DFT results

According to SevenNet-0+D3(BJ) (machine-learned potential), In2GaAlO6 (R-3) has a Voigt–Reuss–Hill shear modulus of 76.96 GPa, an E_Hill of 197.1 GPa, an elastic constant C11 of 319.1 GPa, an elastic constant C12 of 147.8 GPa, an elastic constant C13 of 73.85 GPa and an elastic constant C33 of 192.0 GPa.

According to DFT (PBE), a neutral Be-on-Zn antisite in BeZnS2 (P3m1) (under -3% of biaxial strain in the (0001) plane, 36-atom cell, from the pure elements) has a formation enthalpy of -0.88 eV.

At the DFT-LDA level, a neutral vacancy on the aluminum sublattice in In2AlP2As (P-3m1, No. 164) (calculated in a cell of 24 atoms) shows a DOS within ~0.4 eV of E_F of 0.487 states/eV per atom.

According to DFT (PBEsol), a (110) film of NaBi (about 14 Å thick ({100} on the underlying cubic axes)) has a computed band gap of 0.00 eV.

At the CHGNet 0.3.0 (machine-learned potential) level, the (11-20) facet of LiNbO3-type lithium metatantalate (film thickness 7.7 Å) shows a γ_surf of 1.04 J/m2.

At the DFT (PBE) level, the (010) surface of HfZrO4 (Pmmn) (7.2 Å film) shows a VBM depth below vacuum of 5.94 eV.

According to DFT (PBE), a (10-10)-oriented film of InP (indium(III) phosphide) (around 10 angstroms thick, outermost phosphorus swapped out for nitrogen) has an average nearest-neighbour interatomic distance of 2.593 angstrom, a vertical distance between the top and bottom atoms of 7.201 angstrom and a distance from a substituted site to the nearest host atom in the film of 2.451 angstrom.

According to PET-OMAD-S (machine-learned potential), InGaAlP3 (P3m1) has an elastic constant C44 of 31.80 GPa.